First-principles data

When the reaction Ni(EtCp)2* → Ni(EtCp)* + (EtCp)* on Ni/Si-terminated NiSi(111) precovered with 2.6 N(CH3)2 per nm² (1.54 nm² cell) is calculated with harmonic transition-state theory on r2SCAN+rVV10//rev-vdW-DF2 (remark: the same calculation in rev-vdW-DF2 missed its lab check on clean surfaces' barriers; a lower path may have been missed; only an estimate, as no saddle converged; may be too fast, as any rise to the separated fragments isn't counted), the log10 of the forward rate constant in s⁻¹ at 200 °C is 0.1, the log10 of the forward rate constant in s⁻¹ at 300 °C is 2.3 and the log10 of the forward rate constant in s⁻¹ at 400 °C is 3.9. We ran harmonic transition-state theory on RPBE//rev-vdW-DF2 on the reaction Mo((CH3)3CN)2Cl2* → Mo((CH3)3CN)2Cl* + Cl* on Mo(110) precovered with 11.4 H per nm² (1.75 nm² cell) (remark: the barrier may be too high, as the path starts above the reactants' lowest state; may be too fast, as any rise to the separated fragments isn't counted) and found that its log10 of the forward rate constant in s⁻¹ at 200 °C is 6.3, its log10 of the forward rate constant in s⁻¹ at 300 °C is 7.4, its log10 of the forward rate constant in s⁻¹ at 400 °C is 8.2 and its log10 of the reactive uptake coefficient at 300 °C, excluding site blocking by the layer is -6.3. When loss of one H atom from adsorbed CH3N(CH2)CH2CH2N(CH3)CH3 to the surface, forming CH3N(CH)CH2CH2N(CH3)CH3* and H*, on Al-terminated Ni2Al3(10-11) is calculated with harmonic transition-state theory on r2SCAN+rVV10//rev-vdW-DF2 (remark: the same calculation in rev-vdW-DF2 missed its lab check on barriers; the barrier may be too low, as DFT didn't follow the whole path), the log10 of the forward rate constant in s⁻¹ at 200 °C is 1.5, the log10 of the forward rate constant in s⁻¹ at 300 °C is 3.8, the log10 of the forward rate constant in s⁻¹ at 400 °C is 5.4 and the log10 of the site-normalized backward rate constant in s⁻¹ at unit coverages, 300 °C is 3.7. We ran harmonic transition-state theory on rev-vdW-DF2 on the fragmentation SiH3N(CH3)2(a) → N(CH3)2(a) + SiH3(a) on (210)-oriented HfSi with silicon termination (axis convention b < c < a) (remark: this method missed its lab check on barriers) and found that its log10 of the forward rate constant in s⁻¹ at 200 °C is 7.3, its log10 of the forward rate constant in s⁻¹ at 300 °C is 8.3, its log10 of the forward rate constant in s⁻¹ at 400 °C is 9.0, its log10 of the site-normalized backward rate constant in s⁻¹ at unit coverages, 300 °C is 7.7 and its log10 of the reactive uptake coefficient per gas-surface collision at T = 300 °C is 0.0. We ran harmonic transition-state theory on r2SCAN+rVV10//rev-vdW-DF2 on the reaction Ir(C2H4)2(acac)* → Ir(C2H4)(acac)* + C2H4* on Ir(111) precovered with 7.4 Si per nm² (1.61 nm² cell, acac: acetylacetonate) (remark: the same calculation in rev-vdW-DF2 missed its lab check on clean surfaces' barriers; the surface itself rearranges; may be too fast, as any rise to the separated fragments isn't counted) and found that its log10 of the forward rate constant in s⁻¹ at 200 °C is 2.0, its log10 of the forward rate constant in s⁻¹ at 300 °C is 4.0, its log10 of the forward rate constant in s⁻¹ at 400 °C is 5.4 and its log10 of the reactive uptake coefficient per gas-surface collision at T = 300 °C is 0.0. We ran harmonic transition-state theory on optB88-vdW//rev-vdW-DF2 on the SiH3CH3* → SiH2CH3* + H* elementary reaction on Si-terminated PtSi ((011) facet, axes b < a < c) with an F precoverage of 7.6 per nm² (1.58 nm² cell) (remark: the same calculation in rev-vdW-DF2 missed its lab check on clean surfaces' barriers; the surface itself rearranges; the layer rearranges into a lower form than its reference; it may split as it lands; the layer has a lower arrangement that the search missed; the saddle has no imaginary mode on a rigid slab; counts from the reactant's rearranged layer; the top may be too high, as its layer is in a higher form than the reactant's; may include a further rebuilding of the surface) and found that its log10 of the forward rate constant in s⁻¹ at 200 °C is 4.6, its log10 of the forward rate constant in s⁻¹ at 300 °C is 5.9 and its log10 of the forward rate constant in s⁻¹ at 400 °C is 6.8. We ran harmonic transition-state theory on r2SCAN+rVV10//rev-vdW-DF2 on the reaction Ni(CH2CHCH2)(Cp)* → Ni(CH2CHCH)(Cp)* + H* on Al/Ni-terminated NiAl(110) precovered with 2.1 CH3CH(CH2)CH3 per nm² (0.94 nm² cell) (remark: the same calculation in rev-vdW-DF2 missed its lab check on clean surfaces' barriers; may be too fast, as any rise to the separated fragments isn't counted) and found that its log10 of the forward rate constant in s⁻¹ at 200 °C is 3.4, its log10 of the forward rate constant in s⁻¹ at 300 °C is 5.0, its log10 of the forward rate constant in s⁻¹ at 400 °C is 6.1 and its log10 of the reactive uptake coefficient at 300 °C, excluding site blocking by the layer is -5.1. We ran harmonic transition-state theory on optB88-vdW//rev-vdW-DF2 on the reaction Ru(dmpd)2* → Ru(CH3C(CH)CHC(CH2)CH3)(dmpd)* + H* on Ru(0001) precovered with 0.6 dmpd per nm² (1.59 nm² cell, dmpd: 2,4-dimethylpentadienyl) (remark: the same calculation in rev-vdW-DF2 missed its lab check on clean surfaces' barriers; may be too fast, as any rise to the separated fragments isn't counted) and found that its log10 of the forward rate constant in s⁻¹ at 200 °C is 11.8, its log10 of the forward rate constant in s⁻¹ at 300 °C is 12.1 and its log10 of the forward rate constant in s⁻¹ at 400 °C is 12.3.